Simulation summary

PbTl$_{2}$I$_{3}$Cl (space group Cm, #8) by HSE06 hybrid DFT → Γ-point frequency of the computational cell's topmost phonon branch 144.9 cm-1
ZnAgHf$_{4}$ (space group P4/mmm, #123) by HSE06 hybrid DFT → DOS near E$_{F}$ (about ±0.2 eV) 0.388 states/eV per atom
Ag5Pt (space group Pmmm) by EAM (force field) → volume 16.3 Å³/atom
Ti$_{3}$TaCN (space group Cm, #8) by r2SCAN meta-GGA → volume 13.0 Å³/atom